Task: estimate the r2SCAN result for hexagonal magnesium nickel germanide (MgNi5Ge3) (space group No. 193).
Answer: calculated band gap 0.00 eV